{"formula": "SiHI2(ads) on (Ni,Si)-terminated NiSi(111) with preadsorbed Ni (7.8 nm⁻²)", "case": "supercell area of 1.16 nm²", "xc": "rev-vdW-DF2", "remark": "an adsorbate has partly split; an adsorbed state may be short-lived", "adsorbate net charge from Bader charge analysis [e]": 0.01, "work-function difference between the surface with and without the adsorbate [eV]": 0.00, "highest unscaled harmonic adsorbate frequency ω_max [cm⁻¹]": 2089}